Simulation summary

AlV (P6̄m2, #187), +4.5% (0001) biaxial strain; PET-OMat-S (machine-learned potential); lowest q = 0 optical phonon frequency ν_opt (minus sign if imaginary) 190.0 cm-1
Co₂Ir (P3̄m1, #164); LDA (remark: not the ground state); lowest q = 0 optical phonon frequency ν_opt (minus sign if imaginary) 111.1 cm-1
ordered Ta₀.₅Nb₀.₅N (P6̄, #174); PET-MAD-S 1.6 (machine-learned potential); lowest q = 0 optical phonon frequency ν_opt (minus sign if imaginary) 151.1 cm-1
CdAu₂SiSe₄ (I4̄, #82); PET-MAD-S 1.6 (machine-learned potential); lowest q = 0 optical phonon frequency ν_opt (minus sign if imaginary) -37.94 cm-1
B20 iron monosilicide, -3% uniaxial deformation along [001], cell otherwise fixed; GGA-PBE; lowest q = 0 optical phonon frequency ν_opt (minus sign if imaginary) 211.1 cm-1
BiVO4 (Cmmm); GGA-PBEsol; lowest q = 0 optical phonon frequency ν_opt (minus sign if imaginary) -420.8 cm-1
CsCl-type RuSc, -3.6% uniaxial deformation along [001], cell otherwise fixed; GGA-PBE; lowest q = 0 optical phonon frequency ν_opt (minus sign if imaginary) 219.7 cm-1
GeBiGaTe₄ (I4̄m2, #119); PET-OMat-S (machine-learned potential); lowest q = 0 optical phonon frequency ν_opt (minus sign if imaginary) -107.2 cm-1